DFT results

atomic Cl adsorbed on bare W(110), coverage 0.88 per nm² | rev-vdW-DF2 (remark: the same calculation in r2SCAN+rVV10 missed its lab check) | E_slab+ads − E_slab − E_ads,free: -4.26 eV | adsorption energy with respect to 1/2 Cl2(g): -2.85 eV
H2S adsorbed on Si(100)-(2×1), with one Cl on each dimer atom, coverage 0.85 per nm², intact | rev-vdW-DF2//r²SCAN+rVV10 (remark: not checked against measurements) | E_slab+ads − E_slab − E_ads,free: -0.14 eV
EtNH2 adsorbed on Ru(0001), with a full layer of H in fcc hollows, adsorbed as the whole molecule, 0.99 per square nanometre | vdW-DF2 (remark: not checked against measurements) | E_slab+ads − E_slab − E_ads,free: -0.40 eV
atomic N adsorbed on fluorinated monoclinic ZrO2(-111), with 18.0 F per nm², coverage of 0.75 nm⁻² | RPBE-D3//r²SCAN+rVV10 (remark: not checked against measurements; distant slab atoms move, so it may depend on the cell's size; the surface is metastable, as it has a lower form; a bond of the surface opens) | E_slab+ads − E_slab − E_ads,free: -1.15 eV | adsorption energy with respect to 1/2 N2(g): 3.91 eV
BuPO3H2 adsorbed on amorphous SiO2 with 2.1 OSiMe3 and 2.1 OH per nm², adsorbed as the whole molecule, 0.69 per square nanometre | RPBE-D3//r²SCAN+rVV10 (remark: not checked against measurements; one small patch, and a learned potential made the glass; the surface is metastable, as it has a lower form) | E_slab+ads − E_slab − E_ads,free: -1.15 eV
adsorbed SiCl3N(C(CH3)(NCH(CH3)2))(CH(CH3)2) species on NiSi2(111) terminated at its Si layer | optB88-vdW//rev-vdW-DF2 (remark: the same calculation in rev-vdW-DF2 missed its lab check; a lower, chelated state may have been missed) | chemisorption or physisorption energy (negative if bound): -0.61 eV | formation energy relative to CH4(g), NH3(g), SiH4(g), HCl(g) and H2(g): 2.92 eV
adsorbed N2 on Ir(111) | r²SCAN+rVV10//rev-vdW-DF2 (remark: the same calculation in rev-vdW-DF2 missed its lab check) | chemisorption or physisorption energy (negative if bound): -0.77 eV | formation energy with NH3(g) and H2(g) as reference states: 1.22 eV
adsorbed Si(CH3)3(OC(CF3)(CHC(CF3)(O))) species on the (111) facet of Cu | optB88-vdW//rev-vdW-DF2 (remark: the same calculation in rev-vdW-DF2 missed its lab check) | chemisorption or physisorption energy (negative if bound): -1.01 eV | formation energy relative to CH4(g), SiH4(g), H2O(g), HF(g) and H2(g): 8.57 eV
CO adsorbed on Ni/Si-terminated NiSi(111) precovered with 5.2 Si per nm², 1.16 nm² cell | rev-vdW-DF2 (remark: this method missed its lab check on clean surfaces) | chemisorption or physisorption energy (negative if bound): -0.95 eV | adsorption energy difference from the bare surface (positive if weaker): 0.06 eV
PH3 on the bare (111) surface of bixbyite In2O3, adsorbed as the whole molecule, 0.56 per square nanometre | r²SCAN+rVV10 (remark: not checked against measurements; electrons probably enter the slab's conduction band, so it's sensitive to the cell and method; a lower structure may have been missed; a bond of the surface opens) | E_slab+ads − E_slab − E_ads,free: -0.90 eV
atomic fluorine adsorbed on molybdenum (110) with fluorine preadsorbed at 3.6 atoms/nm², in-plane cell area 1.12 nm² | r²SCAN+rVV10//rev-vdW-DF2 (remark: the same calculation in rev-vdW-DF2 missed its lab check on clean surfaces) | chemisorption or physisorption energy (negative if bound): -5.18 eV | adsorption energy difference from the bare surface (positive if weaker): -0.04 eV
Sc(MeCp)3 adsorbed on hydroxylated α-Al2O3(0001), with 15.3 bridging OH per nm², adsorbed as the whole molecule, 0.73 per square nanometre | ωB97M-V//r²SCAN+rVV10 (remark: not checked against measurements; partly dissociated, with a bond stretched by over 18%) | E_slab+ads − E_slab − E_ads,free: -0.99 eV
TiCl3/C54-TiSi2(111) (Si-terminated, Si precoverage 13.2 nm⁻²), in-plane cell area 1.36 nm² | r²SCAN+rVV10//rev-vdW-DF2 (remark: the same calculation in rev-vdW-DF2 missed its lab check on clean surfaces; the search may have missed a lower arrangement of the layer) | chemisorption or physisorption energy (negative if bound): -2.13 eV | adsorption energy difference from the bare surface (positive if weaker): -0.34 eV
Ta(NMe2)5 adsorbed on β-Si3N4(0001) with 6.0 NH2 and 6.0 NH per nm², adsorbed as the whole molecule, 0.67 per square nanometre | r²SCAN+rVV10 (remark: not checked against measurements) | E_slab+ads − E_slab − E_ads,free: -0.73 eV
hydroxylated monoclinic HfO2(001) (7.6 bridging OH per nm²) with adsorbed NH2, adsorbed as the whole molecule, 0.95 per square nanometre | HSE06-D3//r²SCAN+rVV10 (remark: not checked against measurements) | E_slab+ads − E_slab − E_ads,free: -0.90 eV
XeF2 adsorbed on the hydroxylated anatase TiO2 (001) surface (4.7 terminal OH nm⁻²), adsorbed as the whole molecule, 0.78 per square nanometre | HSE06-D3//r²SCAN+rVV10 (remark: not checked against measurements; the real surface's reconstruction is left out; at best metastable, as a reacted form is lower in r2SCAN+rVV10) | E_slab+ads − E_slab − E_ads,free: -0.55 eV
SiMe3(NMe2) adsorbed on bare α-MoO3(010), coverage 0.77 per nm², intact | HSE06-D3//r²SCAN+rVV10 (remark: not checked against measurements; the gap nearly closes, so it's sensitive to the cell and method; at best metastable, as a reacted form is lower in r2SCAN+rVV10) | E_slab+ads − E_slab − E_ads,free: -0.46 eV
SiH4 on the fluorinated rutile GeO2(110) surface carrying 5.6 terminal and 5.6 bridging F atoms per nm², adsorbed as the whole molecule, 0.93 per square nanometre | ωB97M-V//r²SCAN+rVV10 (remark: not checked against measurements; depends on the slab's thickness) | E_slab+ads − E_slab − E_ads,free: -0.21 eV
MoOBr adsorbed on Si-terminated tetragonal MoSi2(112) precovered with 12.1 O per nm², 1.24 nm² cell | RPBE//rev-vdW-DF2 (remark: the same calculation in rev-vdW-DF2 missed its lab check on clean surfaces; the surface itself rearranges; the layer rearranges into a higher form than its reference, and a lower one may exist; the layer has a lower arrangement that the search missed; may include a further rebuilding of the surface) | chemisorption or physisorption energy (negative if bound): -2.45 eV | adsorption energy difference from the bare surface (positive if weaker): 2.16 eV
SiF3I/NbSi2(10-12) (Si-terminated) | RPBE//rev-vdW-DF2 (remark: the same calculation in rev-vdW-DF2 missed its lab check) | chemisorption or physisorption energy (negative if bound): 0.28 eV | E_f (vs. HF(g), SiH4(g), HI(g), H2(g)): -3.70 eV
SiCl3F/Mo3Si(110) (Si-terminated) | RPBE//rev-vdW-DF2 (remark: the same calculation in rev-vdW-DF2 missed its lab check) | chemisorption or physisorption energy (negative if bound): 0.27 eV | E_f (vs. HF(g), SiH4(g), HCl(g), H2(g)): -2.94 eV
MoF6 on TiN(111) with surface NH groups at full coverage in the next nitrogen lattice positions, adsorbed as the whole molecule, 1.08 per square nanometre | rev-vdW-DF2 (remark: not checked against measurements; an idealized termination) | E_slab+ads − E_slab − E_ads,free: -1.65 eV
NH3 adsorbed on a free monolayer of MoS2, coverage 0.72 per nm², intact | ωB97M-V//r²SCAN+rVV10 (remark: not checked against measurements) | E_slab+ads − E_slab − E_ads,free: -0.18 eV
BMe3 adsorbed on bare Ge(100), with buckled dimers (p(2×2)), adsorbed as the whole molecule, 0.78 per square nanometre | RPBE-D3//r²SCAN+rVV10 (remark: the same calculation in r2SCAN+rVV10 missed its lab check) | E_slab+ads − E_slab − E_ads,free: -0.37 eV